formula  symmetry  case  functional  acceptor ionization energy ΔE_A from the valence band edge [eV]  distance of the deepest charge transition level from the closer band edge [eV]
Zr2ON2  C2/m  Y(Zr) defect  r2SCAN, against HSE06's band edges  0.15  0.15